Calculated properties

When HBr(ads) on Br-precovered Mo(321) with an Br areal density of 6.3 × 10^14 cm⁻² (surface cell area 1.11 nm²) is calculated with optB88-vdW//rev-vdW-DF2 (remark: the same calculation in rev-vdW-DF2 missed its lab check on clean surfaces), the E_ads (negative if bound) is -0.25 eV.
We ran r2SCAN+rVV10//rev-vdW-DF2 on Al(CH3CH(CH2)CH3)2(Me-amd) adsorbed on Al/Cu-terminated η2-CuAl(001) (axes b < c < a) (Me-amd: N,N'-dimethylacetamidinate) (remark: the same calculation in rev-vdW-DF2 missed its lab check; some starts fell apart, so it may be short-lived) and found that its E_ads (negative if bound) is -2.09 eV and its formation energy referenced to solid Al and gas-phase CH4, NH3 and H2 is 7.55 eV.
We ran r2SCAN+rVV10//rev-vdW-DF2 on SiCl4* on NiSi2(111) (Si-terminated) with 8.7 Cl per nm² pre-adsorbed (surface cell area 1.15 nm²) (remark: the same calculation in rev-vdW-DF2 missed its lab check on clean surfaces; the surface itself rearranges) and found that its E_ads (negative if bound) is -0.37 eV and its E_ads − E_ads(clean surface), positive if weaker is 0.05 eV.
We ran rev-vdW-DF2 on the CH3CHCHN(CH3)CH3–NiSi(010) adsorption system (nickel/silicon surface termination, Miller indices in the b < a < c setting) (remark: this method missed its lab check) and found that its E_ads (negative if bound) is -1.96 eV and its ΔEf (vs. CH4(g), NH3(g), H2(g)) is 3.03 eV.
We ran r2SCAN+rVV10//rev-vdW-DF2 on Ru(tmm)(CO)3 adsorbed on Al-terminated RuAl(100) precovered with 3.1 CH3CH(CH2)CH3 per nm² (1.61 nm² cell, tmm: trimethylenemethane) (remark: the same calculation in rev-vdW-DF2 missed its lab check on clean surfaces) and found that its E_ads (negative if bound) is -1.08 eV and its E_ads − E_ads(clean surface), positive if weaker is 0.45 eV.
We ran rev-vdW-DF2 on SiCl2I2 adsorbed on the Si-terminated Mo5Si3(110) surface (remark: this method missed its lab check) and found that its E_ads (negative if bound) is -0.77 eV and its E_f (vs. HCl(g), SiH4(g), HI(g), H2(g)) is -3.64 eV.
We ran HSE06-D3//r2SCAN+rVV10 on AlHMe2 adsorbed on Si(111), with one H on each top Si atom (molecularly adsorbed at 0.87 per nm²) (remark: not checked against measurements; counts from the monomer, though the vapour can be largely dimers) and found that its adsorption energy E_ads (negative = exothermic) is -0.59 eV.
When adsorbed AlCl3 on iPr-dad-precovered (1.2 nm⁻²) Al/Ni-terminated NiAl(110) (1.64 nm² cell, iPr-dad: 1,4-diisopropyl-1,4-diazabutadiene) is calculated with rev-vdW-DF2 (remark: this method missed its lab check on clean surfaces), the E_ads (negative if bound) is -2.08 eV.